Computed values

crystal, symmetry, functional, result
KSbCl6, C2/c, r2SCAN+rVV10, maximum phonon frequency 361 cm⁻¹; zone-center wavenumber νLO of the highest longitudinal mode 361 cm⁻¹; average phonon frequency ⟨ω⟩ 165 cm⁻¹; ΘD from the first moment of the phonon DOS 316 K; maximum phonon gap 71 cm⁻¹; zero-point vibrational energy (ZPVE) 30.7 meV atom⁻¹
YRh2Ge2, I4/mmm, r2SCAN, maximum phonon frequency 281 cm⁻¹; average phonon frequency ⟨ω⟩ 170 cm⁻¹; ΘD from the first moment of the phonon DOS 326 K; maximum phonon gap 31 cm⁻¹; zero-point vibrational energy (ZPVE) 31.6 meV atom⁻¹; cV(298 K) 0.266 J g⁻¹ K⁻¹
Ni2SbTe2, P63/mmc, r2SCAN+rVV10, maximum phonon frequency 230 cm⁻¹; average phonon frequency ⟨ω⟩ 146 cm⁻¹; ΘD from the first moment of the phonon DOS 280 K; maximum phonon gap 19 cm⁻¹; zero-point vibrational energy (ZPVE) 27.1 meV atom⁻¹; cV(298 K) 0.241 J g⁻¹ K⁻¹
Mg3Ta2O8, C2/c, r2SCAN, maximum phonon frequency 851 cm⁻¹; zone-center wavenumber νLO of the highest longitudinal mode 841 cm⁻¹; average phonon frequency ⟨ω⟩ 391 cm⁻¹; ΘD from the first moment of the phonon DOS 751 K; maximum phonon gap 0 cm⁻¹; zero-point vibrational energy (ZPVE) 72.8 meV atom⁻¹